{"compound": "Mg3Hg2Se5", "space_group": "I-4m2", "method": "r2SCAN", "NLO coefficient d_powder [pm/V]": 33.5, "max. d_SHG (all polarizations parallel) [pm/V]": 45.7, "Miller coefficient [pm/V]": 0.223}
{"compound": "Mg2HgTe3", "space_group": "Cc", "method": "r2SCAN+rVV10", "average Mg vibrational frequency ωav [1/cm]": 228, "average Hg vibrational frequency ωav [1/cm]": 58, "average Te vibrational frequency ωav [1/cm]": 98}